DFT results

[r2SCAN] Tl3Ac (space group #221): first-neighbor distance r(Ac–Tl) = 3.52 Å
[r2SCAN] RuCuBi2O6 (space group #14): first-neighbor distance r(Ru–O) = 1.94 Å, first-neighbor distance r(Cu–O) = 1.95 Å, first-neighbor distance r(Bi–O) = 2.27 Å
[r2SCAN] Sr2LaAg3 (space group Cmmm): first-neighbor distance r(La–Ag) = 3.19 Å, first-neighbor distance r(Sr–Ag) = 3.31 Å
[r2SCAN] Y3CP (space group Cmcm): first-neighbor distance r(Y–C) = 2.48 Å, first-neighbor distance r(Y–P) = 2.84 Å
[r2SCAN] CaSr2SbO6 (space group #14): first-neighbor distance r(Sb–O) = 1.98 Å, first-neighbor distance r(Ca–O) = 2.28 Å, first-neighbor distance r(Sr–O) = 2.52 Å
[r2SCAN] PtRh5Ni6 (space group #71): first-neighbor distance r(Ni–Rh) = 2.57 Å, first-neighbor distance r(Ni–Pt) = 2.60 Å
[r2SCAN] Rh2V5Ta (space group #115): first-neighbor distance r(V–V) = 2.39 Å, first-neighbor distance r(Ta–V) = 2.43 Å, first-neighbor distance r(V–Rh) = 2.68 Å
[r2SCAN] PdNiZr4 (space group #65): first-neighbor distance r(Zr–Ni) = 2.85 Å, first-neighbor distance r(Zr–Pd) = 2.85 Å
[r2SCAN] Na4Li2SnO5 (space group I4mm): first-neighbor distance r(Li–O) = 1.97 Å, first-neighbor distance r(Sn–O) = 1.97 Å, first-neighbor distance r(Na–O) = 2.27 Å
[r2SCAN] Eu4N2BrCl (space group #187): first-neighbor distance r(Eu–N) = 2.54 Å, first-neighbor distance r(Eu–Cl) = 3.06 Å, first-neighbor distance r(Eu–Br) = 3.17 Å
[r2SCAN] InPd2Eu2 (space group #15): first-neighbor distance r(Pd–Pd) = 2.72 Å, first-neighbor distance r(Pd–In) = 2.75 Å, first-neighbor distance r(Eu–Pd) = 3.11 Å
[r2SCAN] Ga3PdMg2 (space group #25): first-neighbor distance r(Pd–Ga) = 2.50 Å, first-neighbor distance r(Ga–Ga) = 2.51 Å, first-neighbor distance r(Mg–Pd) = 2.84 Å, first-neighbor distance r(Mg–Ga) = 2.86 Å